First-principles data

Crystal, Symmetry, Functional, Result, expt.
BaCN2, I4/mcm, r²SCAN, calculated density 4.51 g cm⁻³; formation energy ΔEcp relative to the most competing phases -444 meV per atom; cohesive energy Ec 5.75 eV atom⁻¹, "BaCN2 (orthorhombic, Pn21a or Pnma): density 3.11 g/cm³ (single crystal, X-ray density, X-ray diffraction)"
PbGeF6, R-3, r²SCAN, calculated density 6.50 g cm⁻³; cohesive energy Ec 4.18 eV atom⁻¹, -
Al1 Ga1 O3, R3c, r²SCAN, calculated density 5.32 g cm⁻³; formation energy ΔEcp relative to the most competing phases 14 meV per atom; cohesive energy Ec 5.67 eV atom⁻¹, -
F6 In1 Tl1, R-3, optB86b-vdW, calculated density 6.02 g cm⁻³; formation energy ΔEcp relative to the most competing phases 19 meV per atom, -
Al2 Au1 Ca1, Cmcm, r²SCAN, calculated density 6.02 g cm⁻³; formation energy ΔEcp relative to the most competing phases -1 meV per atom; DOS(EF) 0.30 per eV per atom, -
Ca1 O6 Sb1 Ta1, P312, r²SCAN, calculated density 6.04 g cm⁻³; formation energy ΔEcp relative to the most competing phases 63 meV per atom; cohesive energy Ec 5.91 eV atom⁻¹, -
α-Zn3P2, -, r²SCAN, calculated density 4.69 g cm⁻³; formation energy ΔEcp relative to the most competing phases -73 meV per atom; cohesive energy Ec 2.51 eV atom⁻¹, "density 4.55 g/cm³ (tetragonal, 286 K)"
Mg2 Sc1, P-3m1, r²SCAN, calculated density 2.20 g cm⁻³; formation energy ΔEcp relative to the most competing phases 41 meV per atom; cohesive energy Ec 2.48 eV atom⁻¹; DOS(EF) 0.64 per eV per atom, -